Simulation summary

At the r2SCAN+U level, BaMnF₆ (R-3m) shows a volume of 13.8 Å³/atom.

At the r2SCAN+U level, IrVO₃ (P-31m) shows a volume of 10.4 Å³/atom.

According to DFT-r2SCAN, RuNb₂O₆ (P2₁) has a volume of 11.1 Å³/atom.

According to DFT-r2SCAN, NbInSn (Fdd2) has a volume of 20.8 Å³/atom.

According to DFT-r2SCAN, Au₂Ga₂SiO₄ (P-4) has a volume of 14.4 Å³/atom.

At the r2SCAN+rVV10 level, Y₂FeS₅ (P2₁) shows a volume of 18.9 Å³/atom.

According to DFT-r2SCAN, Be₃As₄Se (P-4m2) has a volume of 18.5 Å³/atom.

At the r2SCAN+U+rVV10 level, YCoSbO₆ (P-1) shows a volume of 11.0 Å³/atom.

According to DFT-r2SCAN, Y₉C (P2₁/m) has a volume of 30.6 Å³/atom.

At the r2SCAN+U level, Li₅Mn₇O₁₆ (Pnnm) shows a volume of 9.7 Å³/atom.

According to DFT-r2SCAN, Cu₄MoO₅ (C2/m) has a volume of 13.1 Å³/atom.

According to r2SCAN+U, LaMnF₆ (P2₁/m) has a volume of 13.2 Å³/atom.

According to DFT-r2SCAN, ZnNbN (P3m1) has a volume of 12.8 Å³/atom.

According to r2SCAN+rVV10, CrVSbTe₃ (Pnma) has a volume of 25.9 Å³/atom.

At the r2SCAN+rVV10 level, ordered PdSe₀.₅S₀.₅ (P4₂/m) shows a volume of 18.4 Å³/atom.

According to r2SCAN+rVV10, Ni₃In₂Bi₅ (P-3m1) has a volume of 28.5 Å³/atom.

According to DFT-r2SCAN, Hf₃TiN (C2/m) has a volume of 17.6 Å³/atom.

At the r2SCANh level, W₂O₅I₂ (C2/c) shows a volume of 20.4 Å³/atom.

According to DFT-r2SCAN, Ru2O5 (C2/c) has a volume of 10.6 Å³/atom.

According to r2SCAN+rVV10, Al₂NbVTe₆ (P1) has a volume of 29.2 Å³/atom.

At the r2SCAN+rVV10 level, Pb₃Sn₂GeTe₆ (P3m1) (without spin polarization) shows a volume of 32.1 Å³/atom.

According to r2SCAN+rVV10, Sc₂Sn₃N₄ (R-3m) has a volume of 15.2 Å³/atom.

According to DFT-PBEsol, NbMnC (P4/nmm) has a volume of 11.3 Å³/atom.

At the DFT-r2SCAN level, tantalum diantimonide (C2/m) shows a volume of 22.7 Å³/atom.

According to r2SCAN+rVV10, AgAuO·H₂O (P1) has a volume of 10.7 Å³/atom.

According to r2SCAN+rVV10, MgSn₂As₂ (R-3m) (without spin polarization) has a volume of 23.7 Å³/atom.

At the r2SCAN+rVV10 level, RhMo2Te4 (P-1) shows a volume of 25.1 Å³/atom.

At the DFT-r2SCAN level, LiSr4CuNi2N4 (Fmmm) shows a volume of 17.2 Å³/atom.

At the DFT-r2SCAN level, Ag₂TaSbO₆ (Imm2) shows a volume of 13.9 Å³/atom.

According to r2SCAN+U, ZnNiO₃ (R-3) has a volume of 9.4 Å³/atom.

At the r2SCAN+rVV10 level, Mg2CdBi2 (P2/m) shows a volume of 27.8 Å³/atom.

At the r2SCAN+rVV10 level, AuGeSe3 (P-1) shows a volume of 26.5 Å³/atom.